Simulation summary

DFT-LDA predicts that As$_{2}$HfPb$_{2}$Zr$_{3}$ (No. 187) (remark: doubtful: it includes the strain energy of another functional's geometry) has a ΔE vs. P3m1 order of -0.007 meV per atom.